First-principles data

Crystal, Space group, System, Theory, Remark, Result
gas-phase reaction In(CH₃)₃ + H₂O₂ → In(CH₃)₂(OOH) + CH₄, -, -, PBE0-D3(BJ)//ωB97X-D3(BJ), -, reaction enthalpy at 298 K -77.6 kJ/mol
bare C54-TiSi2(001), -, "O atom (in C3CoO3; bonded to C) of reacted Co(CO)3(NO) (split into C3CoO3 (on Si and Ti), N (on Si and Ti) and O (on Si and Ti)), coverage 0.64 per nm²", RPBE ΔSCF on r²SCAN+rVV10 geometries, "its lab check passed, but had no case like this; the thin slab distorts; the surface is metastable, as it has a lower form; other products may be lower", "core-level O 1s binding energy (from the Fermi level, calibrated to one measured line) 532.53 eV"
GaN(0001) with 75% of the surface Ga atoms terminated by OH and 25% by H₂O, -, "etch step *Ga + *OH + HBr(g) → *Ga-Br + H2O(g) (HBr turning OH into H2O), surface area of 1.05 nm² per cell", rev-vdW-DF2//r²SCAN+rVV10, "not checked against measurements; a higher saddle may lie on the way; other bonds change too; the polar slab has an unscreened field; the saddle covers only a later part of the step; the saddle may be that of another motion; the surface is metastable, as it has a lower form", activation barrier (from the start of the path) 0.29 eV; transition-state energy (relative to the separated reactants) -0.50 eV
O vacancy near the interface of SiO₂ on the polar faces of GaN, -, "1.1 Å into the amorphous SiO2 from interface 2, the N face, (000-1), of GaN against SiO2, total charge 0, reaction: Si-Si + a free H atom → Si• + H-Si, or a bridge of H", r²SCAN+rVV10 + transition-state theory with a kT/h prefactor, one path at one site in one model; not checked against measurements, log10 of the zero-point-corrected forward rate per second (at 125 °C) 5.3; log10 of the zero-point-corrected forward rate per second (at 400 °C) 8.6; log10 of the zero-point-corrected reverse rate per second (at 125 °C) -6.7; log10 of the zero-point-corrected reverse rate per second (at 400 °C) 1.5
Si–N bond cleavage in Si(NH₂)(OH)₂-NHSiH₃ (a silicon nitride cluster model) by HF₂⁻ with NH₄⁺ in aqueous solution, -, "3 more waters included explicitly, 1 mol dm⁻³ etchant with its components already associated, proceeds associatively", ωB97M-V/SMD//B3LYP-D4, this method missed its lab check, "Gibbs energy of the reactant complex relative to the separated reactants (25 °C) -0.3 kJ/mol; Gibbs energy of the first transition state relative to the separated reactants (Si-F forms, 25 °C) 23.8 kJ/mol; Gibbs energy of the first intermediate relative to the separated reactants (adduct, 25 °C) -30.9 kJ/mol; Gibbs energy of the second transition state relative to the separated reactants (H transfer, 25 °C) 21.5 kJ/mol; Gibbs energy of the second intermediate relative to the separated reactants (adduct, 25 °C) -7.5 kJ/mol; Gibbs energy of the third transition state relative to the separated reactants (H transfer, 25 °C) 9.0 kJ/mol"
organosilicate glass (SiCOH) with 25% of its bridges as Si-CH₂-Si (Si₃₂C₁₆O₄₈H₃₂ model), -, "reaction Si-C + CH3OH → Si-OCH3 + H-C of one molecule with one Si-C bond, single typical site: bond length 1.85 Å, Si under attack with 2 O and 2 C neighbors, departing C with 2 H and 2 Si neighbors and angles to the bond of 109°, 109° and 110°", rev-vdW-DF2 on r²SCAN+rVV10 geometries, the same calculation in r2SCAN+rVV10 missed its lab check on reaction energies; the glass is a bond-switching model, "reaction energy (from the free gas and the empty glass, negative if favourable) 0.21 eV"
cubic copper, #225, "randomly distributed As_Cu substitutional defects, defect-to-lattice-site ratio 2.9:100, frozen ions, orientationally averaged", r²SCAN + Kubo-Greenwood on PBEsol geometries, -, residual resistivity 15.2 μΩ cm; residual resistivity per defect concentration 5.3 μΩ cm per % of sites
an extra Zr atom in amorphous Ti42Si8N50, -, "relaxed from the largest voids, mean over sites", r2SCAN, not checked against measurements; a learned potential made the glass, solution energy (against bulk Zr) -1.61 eV
periodic (111) heterostructure of alternating SrZrO₃ and BaZrO₃ perovskite layers, -, "1 and 1 cation planes in turn, stress-free, space group Pmn21, pseudocubic axes a ≤ b ≤ c, single domain at 0 K and fixed strain", PBEsol, "not checked against measurements; the cell is polar, so this may be a frozen ferroelectric's response", mean static permittivity 42.6; static permittivity normal to the layers 46.1; static permittivity along a 43.1; static permittivity along b 42.4; static permittivity along c 42.4
cristobalite-like GeSe2, I-42d, "interstitial Ta, with the pure elements as reservoirs", HSE06, a lower state may be missing; a hybrid suits this metal reservoir poorly; not checked against measurements, formation energy with Fermi level at valence band top (charge -2) 5.03 eV; formation energy with Fermi level at valence band top (charge -3) 7.28 eV
alpha-quartz silica, #154, "hafnium–fluorine complex (Hf(Si)–Fᵢ), spin-polarized, total moment 1 μB at charge state 0 and 0 μB at charge state -1, not the lowest-energy structure but a metastable one at charge state -1", HSE06, such values missed their lab check, emission width at 0 K (electron capture at charge 0) 0.75 eV
N substituting for O near the a-Al₂O₃/a-In₃GaZn₂O₈ interface, -, "interface 1, depth 0.2 Å into a-Al₂O₃, 3 aluminum neighbors", HSE06, one site in one model, "net spin moment (charge state -1) 0.00 μB; length of the N atom's shortest bond, to Al (charge state -1) 1.830 Å; intrinsic atomic orbital (IAO) charge of the N atom (charge state -1) -1.13 e"